Simulation summary

KPdZrF7 (Pnna) by r²SCAN => single-axis rms displacement u_rms (K, 298 K) 0.151 angstrom, single-axis rms displacement u_rms (Pd, 298 K) 0.094 angstrom, single-axis rms displacement u_rms (Zr, 298 K) 0.089 angstrom, single-axis rms displacement u_rms (F, 298 K) 0.139 angstrom
Sr₂Cu(HSeO₃)₂(SeO₃)₂ (P1̄) by r²SCAN => single-axis rms displacement u_rms (Sr, 298 K) 0.103 angstrom, single-axis rms displacement u_rms (Cu, 298 K) 0.096 angstrom, single-axis rms displacement u_rms (H, 298 K) 0.173 angstrom, single-axis rms displacement u_rms (Se, 298 K) 0.100 angstrom, single-axis rms displacement u_rms (O, 298 K) 0.124 angstrom
magnesium zinc tin selenide MgZnSnSe₄ (I4̄) by r2SCAN+rVV10 => single-axis rms displacement u_rms (Mg, 298 K) 0.124 angstrom, single-axis rms displacement u_rms (Zn, 298 K) 0.127 angstrom, single-axis rms displacement u_rms (Sn, 298 K) 0.105 angstrom, single-axis rms displacement u_rms (Se, 298 K) 0.115 angstrom
2H-PbI2 (P-3m1) by r2SCAN+rVV10 => single-axis rms displacement u_rms (Pb, 298 K) 0.178 angstrom, single-axis rms displacement u_rms (I, 298 K) 0.177 angstrom